DFT results

- intermetallic Ta6Zn2AlIn3 [I4mm, #107]: PBEsol density of states within about 0.4 eV of the Fermi energy 0.425 states/eV per atom
- SrGaB2S2O4 [P-1, #2]: HSE06 density of states within about 0.4 eV of the Fermi energy 0.066 states/eV per atom
- NbVB4 (niobium vanadium boride) [Pmma, #51], periodic 2/2 multilayer: LDA (VWN) density of states within about 0.4 eV of the Fermi energy 0.439 states/eV per atom
- TaWV2S8 (tantalum tungsten vanadium sulfide) [Pmm2, #25], (010) plane strained biaxially by +0.8%: r²SCAN density of states within about 0.4 eV of the Fermi energy 0.277 states/eV per atom, near-EF spin polarization -28.66 %, max. atomic spin moment ms 1.273 μ_B
- intermetallic Sr2Ag8ZnHg [P-6m2, #187]: r²SCAN density of states within about 0.4 eV of the Fermi energy 0.356 states/eV per atom
- FeSi2 (iron silicide) [Fmmm, #69]: PBEsol+SOC density of states within about 0.4 eV of the Fermi energy 0.455 states/eV per atom, max. atomic spin moment ms 0.999 μ_B, maximum on-site orbital magnetic moment (absolute value) 0.013 μ_B
- La3Bi6SbAs2 [C2/m, #12], (010) plane strained biaxially by +1%: PBEsol density of states within about 0.4 eV of the Fermi energy 0.559 states/eV per atom, energy relative to the unstrained structure 2.000 meV atom⁻¹, average in-plane stress (tensile positive) 1.145 GPa
- intermetallic MgCd2Nd [Fm-3m, #225]: PBEsol+U (remark: doubtful: the run may have ended in a false, metastable or unconverged electronic or spin state) density of states within about 0.4 eV of the Fermi energy 1.411 states/eV per atom, near-EF spin polarization 55.34 %, max. atomic spin moment ms 3.601 μ_B
- intermetallic Co2Sn3Pb [Fmm2, #42]: PBEsol density of states within about 0.4 eV of the Fermi energy 0.634 states/eV per atom, GH 53.57 GPa, VRH Young's modulus 138.0 GPa, ω_max(Γ) of the simulation cell 212.2 cm⁻¹, ν (Hill average) 0.288, longitudinal acoustic velocity (polycrystalline average) 4.185 km/s
- TiO (titanium oxide) [P-6m2, #187]: BEEF-vdW density of states within about 0.4 eV of the Fermi energy 0.111 states/eV per atom
- intermetallic AgMg3Zn2 [Amm2, #38]: MS2 density of states within about 0.4 eV of the Fermi energy 0.269 states/eV per atom
- intermetallic Zr6Ti4AgAu [I4/mmm, #139]: WC density of states within about 0.4 eV of the Fermi energy 1.183 states/eV per atom
- Ag3AsO4 [P-43n, #218]: SCAN density of states within about 0.4 eV of the Fermi energy 0.266 states/eV per atom
- Cs2PbClI4Br [I4mm, #107]: r²SCAN density of states within about 0.4 eV of the Fermi energy 0.324 states/eV per atom, ω_max(Γ) of the simulation cell 212.1 cm⁻¹
- Ca2RuZn3 [R-3m]: r²SCAN density of states within about 0.4 eV of the Fermi energy 0.469 states/eV per atom
- intermetallic V2W [Fmmm, #69]: BEEF-vdW density of states within about 0.4 eV of the Fermi energy 1.251 states/eV per atom